Simulation summary

When ZrNbCN in Pmma ((001) plane strained biaxially by +0.5%) is calculated with DFT-r2SCAN, the first-shell C bond distance (max.) is 2.312 Å and the (001) out-of-plane strain is -0.279 %.
We ran HSE06+D3 on C₁₆H₄F₆P₂Se₂ in P1̄ (at 6 GPa) and found that its first-shell C bond distance (max.) is 1.447 Å and its change in cell volume is -21.05 %.
We ran r2SCAN+D3(BJ) on C₄H₈N₁₀O₈ in P1̄ and found that its first-shell C bond distance (max.) is 1.444 Å.
We ran HSE06+D3 on CO2-III in Cmce (-1.2% uniaxial strain along [100]) and found that its first-shell C bond distance (max.) is 1.162 Å.
When LuScMn₄C₄ in F222 ((001) plane strained biaxially by +3.6%) is calculated with DFT-r2SCAN, the first-shell C bond distance (max.) is 2.053 Å and the (001) out-of-plane strain is -3.458 %.
When ZrTi₂VC₄ in C2/m ((001) plane strained biaxially by -1.2%) is calculated with DFT-r2SCAN, the first-shell C bond distance (max.) is 2.283 Å and the (001) out-of-plane strain is 0.673 %.
When monoclinic benzene (C6H6) in P21/c (at 4 GPa) is calculated with HSE06+D3, the first-shell C bond distance (max.) is 1.081 Å and the change in cell volume is -20.24 %.
When C8H8OSe2 in P-1 is calculated with HSE06+D3, the first-shell C bond distance (max.) is 1.507 Å.